Calculated properties

crystal & space group & system & functional & result \\
\hline
CaNi2Ga2 & I4/mmm & (100) surface, 8.1 Å film & rMS-RPBEl & near-Fermi-level density of states (DOS, window half-width ≈ 0.2 eV) 0.564 states/eV per atom \\
K2CdGeS4 & I-42m & - & SCAN & electron effective mass m* 0.59 mₑ \\
alpha-ThCl$_{4}$ & - & (101) slab, 11.5 Å slab & HISS+SOC & theoretical bandgap energy 6.20 eV \\
Ta$_{4}$MoS$_{3}$Se$_{7}$ & Cm & substitutional As on the S site (As$_{\mathrm{S}}$) (site 3 of 3), on 1 of 9 sublattice sites & rev-vdW-DF2 & near-Fermi-level density of states (DOS, window half-width ≈ 0.4 eV) 0.550 states/eV per atom \\